Calculated properties

[PBEsol] InAlNSb(112̄0) surface (P3m1, #156), film thickness 3.9 Å: average nearest-neighbor distance ⟨dNN⟩ = 2.065 Å, film thickness (nucleus to nucleus) = 3.289 Å, shortest interatomic distance d_min = 1.787 Å
[PBEsol] RhCo₂, (001)-cut slab, thickness ≈ 12 Å, indexed as {110} in the underlying cubic cell, Pt substituted for the outermost Co: average nearest-neighbor distance ⟨dNN⟩ = 2.520 Å, vertical distance between the top and bottom atoms = 10.51 Å, substituent–host NN distance in the slab = 2.632 Å
[PBE] ScInN₂(010) surface (C2/m, #12), film thickness 8.2 Å: average nearest-neighbor distance ⟨dNN⟩ = 2.192 Å, film thickness (nucleus to nucleus) = 6.597 Å, shortest interatomic distance d_min = 2.045 Å
[PBE] Li₃PS₄(100) surface (I4̄2m, #121), film thickness 14.0 Å: average nearest-neighbor distance ⟨dNN⟩ = 2.185 Å, film thickness (nucleus to nucleus) = 13.65 Å, shortest interatomic distance d_min = 2.026 Å
[PBE+D3(BJ)] WMoSTe₃ (Cm, #8), 2D sheet, 1 monolayer: average nearest-neighbor distance ⟨dNN⟩ = 2.565 Å, vertical distance between the top and bottom atoms = 3.778 Å, a-axis length = 3.411 Å, lattice parameter b = 5.896 Å
[PBEsol] TiCrSb2 (P-3m1), (11-20) surface, 4.0 Å film: average nearest-neighbor distance ⟨dNN⟩ = 2.665 Å, film thickness (nucleus to nucleus) = 2.881 Å, shortest interatomic distance d_min = 2.647 Å
[PBE] HfC, (001)-cut slab, ~12 Å thick, outermost Hf replaced by Ti: average nearest-neighbor distance ⟨dNN⟩ = 2.202 Å, vertical distance between the top and bottom atoms = 9.143 Å, substituent–host NN distance in the slab = 2.086 Å
[PBE] α-GeTe(112̄0) surface, film thickness 10.6 Å: average nearest-neighbor distance ⟨dNN⟩ = 2.733 Å, film thickness (nucleus to nucleus) = 8.356 Å, shortest interatomic distance d_min = 2.634 Å
[PBEsol] FeCo2, (001) film, about 8 Å thick ({0001} on the underlying hexagonal axes), with Ru for the outermost Fe: average nearest-neighbor distance ⟨dNN⟩ = 2.397 Å, vertical distance between the top and bottom atoms = 6.202 Å, substituent–host NN distance in the slab = 2.503 Å
[PBE] Mo₆C₅(110) surface (C2/m, #12), film thickness 4.4 Å: average nearest-neighbor distance ⟨dNN⟩ = 2.026 Å, film thickness (nucleus to nucleus) = 3.176 Å, shortest interatomic distance d_min = 1.969 Å
[PBE+D3(BJ)] TiZrPTe₂ (C2/m, #12), 2D sheet, 1 monolayer: average nearest-neighbor distance ⟨dNN⟩ = 2.644 Å, vertical distance between the top and bottom atoms = 6.600 Å, a-axis length = 3.685 Å, lattice parameter b = 6.405 Å
[PBE] Na₅Cl₃I₂(100) surface (C2/m, #12), film thickness 18.4 Å: average nearest-neighbor distance ⟨dNN⟩ = 2.825 Å, film thickness (nucleus to nucleus) = 18.42 Å, shortest interatomic distance d_min = 2.603 Å
[PBEsol] PtPd, (101)-cut slab, thickness ≈ 14 Å, indexed as {111} in the underlying cubic cell, Au substituted for the outermost Pt: average nearest-neighbor distance ⟨dNN⟩ = 2.735 Å, vertical distance between the top and bottom atoms = 11.48 Å, substituent–host NN distance in the slab = 2.750 Å
[PBE+D3(BJ)] AgBiAsCl (R3m, #160), 2D sheet, 2L: average nearest-neighbor distance ⟨dNN⟩ = 2.705 Å, vertical distance between the top and bottom atoms = 12.08 Å, mean interlayer distance = 7.427 Å
[PBE+D3(BJ)] TaTe₂ (P6₃mc, #186), 2D sheet, 2L: average nearest-neighbor distance ⟨dNN⟩ = 2.789 Å, vertical distance between the top and bottom atoms = 10.32 Å, mean interlayer distance = 6.624 Å
[r2SCAN+D3(BJ)] rhombohedral Bi₂Se₃, 2D sheet, 3L: average nearest-neighbor distance ⟨dNN⟩ = 2.896 Å, vertical distance between the top and bottom atoms = 26.58 Å, mean interlayer distance = 9.795 Å
[rVV10] GeSb2SeTe3 (R3m), sheet, 1 layer: average nearest-neighbor distance ⟨dNN⟩ = 2.964 Å, vertical distance between the top and bottom atoms = 11.25 Å, a-axis length = 4.242 Å
[LDA] LiCu₂Sn(101̄0) surface (P6₃/mmc, #194), film thickness 10.9 Å: average nearest-neighbor distance ⟨dNN⟩ = 2.442 Å, film thickness (nucleus to nucleus) = 9.799 Å, shortest interatomic distance d_min = 2.351 Å
[PBEsol] CdZn₃S₄(010) surface (Amm2, #38), film thickness 14.0 Å: average nearest-neighbor distance ⟨dNN⟩ = 2.280 Å, film thickness (nucleus to nucleus) = 13.13 Å, shortest interatomic distance d_min = 2.203 Å
[PBE] WCrN2 (I4mm), (110) surface, 5.9 Å film (remark: doubtful): average nearest-neighbor distance ⟨dNN⟩ = 1.937 Å, film thickness (nucleus to nucleus) = 4.332 Å, shortest interatomic distance d_min = 1.800 Å
[PBE+D3(BJ)] 3R-TaS2 (R3m), sheet, 1 layer: average nearest-neighbor distance ⟨dNN⟩ = 2.472 Å, vertical distance between the top and bottom atoms = 3.135 Å, a-axis length = 3.311 Å
[PBE] Hf₃NbN₄(100) surface (C2/m, #12), film thickness 5.2 Å: average nearest-neighbor distance ⟨dNN⟩ = 2.105 Å, film thickness (nucleus to nucleus) = 4.705 Å, shortest interatomic distance d_min = 2.020 Å
[r2SCAN] NiCuSb₂(101̄0) surface (P3̄m1, #164), film thickness 3.5 Å: average nearest-neighbor distance ⟨dNN⟩ = 2.533 Å, film thickness (nucleus to nucleus) = 1.953 Å, shortest interatomic distance d_min = 2.526 Å
[PBE] TaWMo₂(110) surface (Fm3̄m, #225), film thickness 9.1 Å: average nearest-neighbor distance ⟨dNN⟩ = 2.691 Å, film thickness (nucleus to nucleus) = 6.709 Å, shortest interatomic distance d_min = 2.644 Å